Calculated properties

Calculations on WSnO3 [P4/nmm] with r²SCAN+rVV10 yield a volume of 19 Å^3/atom.

Calculations on V4C [I4_1/amd] with r²SCAN yield a volume of 12 Å^3/atom.